DFT results

formula & system & method & remark & harmonic wave number of the lowest-energy mode in the band [1/cm] & ω$_{harm}$ (highest mode of the band) [1/cm] \\
\hline
α-cristobalite SiO2(101) with 4.9 single silanols per nm² & band of the rock of CH3 bonded to O (6 modes per cell) at the reacting site after the step Hf-O-H* + Ti(OMe)4 → Hf-O-Ti(OMe)3* + MeOH (earlier: HfCl4 binds at O-H and loses Cl as HCl, then H2O replaces the grafted group's Cl with OH, releasing HCl (three times)), 1.6 nm² cell & r2SCAN+rVV10 & such values missed their lab check in r2SCAN+rVV10; the product may have lower forms & 1160 & 1185 \\